Simulation summary

formula, system, theory, remark, result
HCHO adsorbed on the clean TiN(100) surface, associative (non-dissociative) adsorption at 0.86 nm⁻², RPBE, the same calculation in r2SCAN+rVV10 missed its lab check, binding energy to the surface (negative if bound) -0.69 eV
"Ru(acac)3 adsorbed on hydroxylated α-Al2O3(0001), with 15.3 bridging OH per nm²", "coverage 0.73 per nm², intact", RPBE-D3//r2SCAN+rVV10, not checked against measurements, binding energy to the surface (negative if bound) -1.04 eV
Si(OEt)4 adsorbed on a free monolayer of MoS2, associative (non-dissociative) adsorption at 0.72 nm⁻², rev-vdW-DF2//r2SCAN+rVV10, not checked against measurements, binding energy to the surface (negative if bound) -0.69 eV
Mo((CH3)3CN)2(N(CH3)2)2 adsorbed on Mo(110), -, RPBE//rev-vdW-DF2, the same calculation in rev-vdW-DF2 missed its lab check, "ΔE_ads (negative for stable adsorption) -0.43 eV; formation energy ΔE_f with respect to solid molybdenum and gaseous CH4, NH3 and H2 12.55 eV"